Simulation summary

[r²SCAN] trigonal titanium vanadium gallium nitride (Ti3VGa2N2) [P3m1], (10-10)-oriented surface: surface energy = 1.71 J/m²
[r2SCAN+rVV10] monoclinic sodium niobium sulfide (NaNbS6) [Cc], (100)-oriented surface: surface energy = 0.31 J/m²
[r²SCAN] tetragonal Ta2Be intermetallic [I4/mcm], (332)-oriented surface: surface energy = 3.01 J/m²
[r²SCAN] Ti2SnO6 [C2/m], (010) surface: surface energy = 0.89 J/m²
[r²SCAN] tetragonal ZnBeSi2N4 [I-4], (101)-oriented surface (remark: may be polar): surface energy = 3.00 J/m²
[r²SCAN] tetragonal cesium magnesium fluoride (Cs3Mg2F7) [I4/mmm], (001)-oriented surface: surface energy = 0.10 J/m²
[r²SCAN] orthorhombic barium rhodium arsenide (BaRh5As3) [Cmcm], (001)-oriented surface: surface energy = 1.22 J/m²
[r²SCAN] Na2MnGeS4 [I-4], (112) surface (remark: may be polar): surface energy = 0.56 J/m²